DFT results

compound; symmetry; theory; result; measured
CsBiCl2F2; Cmcm; r²SCAN+rVV10; "D_calc 4.78 g/cm³; decomposition energy ΔEd (compound minus competing phases) 122 meV/atom; E_coh per atom 3.45 eV per atom"; -
ThOS; R-3m; r²SCAN; "D_calc 6.89 g/cm³; decomposition energy ΔEd (compound minus competing phases) 218 meV/atom"; ThOS (PbFCl type, P4/nmm): density 8.78 g/cm³ (X-ray density)